1. WSe3 (tungsten triselenide) (Pm-3m): PET-OMAD-S (machine-learned potential) (remark: doubtful: it includes the strain energy of another functional's geometry) energy relative to the P-421m structure 102.7 meV/atom
2. WO3 (P4/nmm): SevenNet-0 (machine-learned potential) energy relative to the P-421m structure 0.04 meV/atom